DFT results

BCoMgO4 (No. 62) / r2SCAN with HSE06 band edges (remark: only lower bounds) / p-type Fermi-level pinning energy relative to the valence band maximum: 1.27 eV
2H-Te2W (No. 194) / r2SCAN+rVV10 with HSE06 band edges / p-type Fermi-level pinning energy relative to the valence band maximum: -1.32 eV / n-type doping limit below the CBM: -0.59 eV
InSiP3 (Pnma) / r2SCAN with HSE06 band edges / p-type Fermi-level pinning energy relative to the valence band maximum: -0.79 eV / n-type doping limit below the CBM: -0.19 eV
O5Ta2 (No. 8) / r2SCAN with HSE06 band edges / p-type Fermi-level pinning energy relative to the valence band maximum: 1.86 eV / n-type doping limit below the CBM: 1.38 eV
AlGa7P8 (No. 216) / r2SCAN with HSE06 band edges / p-type Fermi-level pinning energy relative to the valence band maximum: -0.43 eV / n-type doping limit below the CBM: -0.16 eV
BaO10Sc2Si3 (No. 11) / r2SCAN with HSE06 band edges (remark: only lower bounds) / p-type Fermi-level pinning energy relative to the valence band maximum: 1.48 eV / n-type doping limit below the CBM: 1.07 eV
BeGeP2 (I-42d) / r2SCAN with HSE06 band edges / p-type Fermi-level pinning energy relative to the valence band maximum: -0.17 eV / n-type doping limit below the CBM: -0.21 eV
BaCuFS (No. 129) / r2SCAN with HSE06 band edges / p-type Fermi-level pinning energy relative to the valence band maximum: -0.56 eV / n-type doping limit below the CBM: 1.86 eV
ClOSc (No. 59) / r2SCAN+rVV10 with HSE06 band edges (remark: only lower bounds) / p-type Fermi-level pinning energy relative to the valence band maximum: 0.86 eV / n-type doping limit below the CBM: -0.31 eV
As2Ru3Ti2 (No. 160) / r2SCAN with HSE06 band edges / p-type Fermi-level pinning energy relative to the valence band maximum: 0.00 eV / n-type doping limit below the CBM: 0.58 eV
O7Sr2V2 (No. 12) / r2SCAN with HSE06 band edges / p-type Fermi-level pinning energy relative to the valence band maximum: 1.80 eV / n-type doping limit below the CBM: 1.07 eV
ZnSnP14 (Pnma) / r2SCAN with HSE06 band edges / p-type Fermi-level pinning energy relative to the valence band maximum: 0.22 eV / n-type doping limit below the CBM: 0.43 eV
CaO2Sr (No. 141) / r2SCAN with HSE06 band edges (remark: only lower bounds) / p-type Fermi-level pinning energy relative to the valence band maximum: 0.19 eV / n-type doping limit below the CBM: -0.02 eV
O16Sr2Zr7 (No. 148) / r2SCAN with HSE06 band edges (remark: only lower bounds) / p-type Fermi-level pinning energy relative to the valence band maximum: 1.62 eV / n-type doping limit below the CBM: 0.37 eV
pyrochlore Hf2La2O7 / r2SCAN with HSE06 band edges / p-type Fermi-level pinning energy relative to the valence band maximum: 1.15 eV / n-type doping limit below the CBM: 0.77 eV
P3ScSr3 (No. 14) / r2SCAN+rVV10 with HSE06 band edges / p-type Fermi-level pinning energy relative to the valence band maximum: 0.88 eV / n-type doping limit below the CBM: -0.29 eV
Al2AsSb (No. 122) / r2SCAN+rVV10 with HSE06 band edges / p-type Fermi-level pinning energy relative to the valence band maximum: -0.42 eV / n-type doping limit below the CBM: -0.31 eV
Cu3PSSe3 (No. 8) / r2SCAN with HSE06 band edges / p-type Fermi-level pinning energy relative to the valence band maximum: -1.01 eV / n-type doping limit below the CBM: 0.60 eV
Al2Ca4O11Si2 (No. 5) / r2SCAN with HSE06 band edges / p-type Fermi-level pinning energy relative to the valence band maximum: 0.90 eV / n-type doping limit below the CBM: 2.30 eV
CdSe2Zn (No. 31) / r2SCAN+rVV10 with HSE06 band edges / p-type Fermi-level pinning energy relative to the valence band maximum: -0.45 eV / n-type doping limit below the CBM: -0.40 eV
AgBi2ClSe3 (No. 11) / r2SCAN+rVV10 with HSE06 band edges / p-type Fermi-level pinning energy relative to the valence band maximum: 0.28 eV / n-type doping limit below the CBM: 0.22 eV
GaIn3O6 (No. 148) / r2SCAN with HSE06 band edges / p-type Fermi-level pinning energy relative to the valence band maximum: 1.10 eV / n-type doping limit below the CBM: -1.77 eV
Hg3MgS4 (No. 215) / r2SCAN+rVV10 with HSE06 band edges / p-type Fermi-level pinning energy relative to the valence band maximum: 0.27 eV / n-type doping limit below the CBM: -0.46 eV
AgZnInSe3 (Cm) / r2SCAN+rVV10 with HSE06 band edges / p-type Fermi-level pinning energy relative to the valence band maximum: 0.10 eV / n-type doping limit below the CBM: 0.01 eV